| Crystal | System | Method | N–Hf bond length at the defect [Å] | Total spin magnetic moment [μB] |
|---|---|---|---|---|
| C-type Y2O3 | N–Hf defect pair (N_O–Hf_Y), q = +1, point group C1 | r2SCAN | 2.131 | 1 |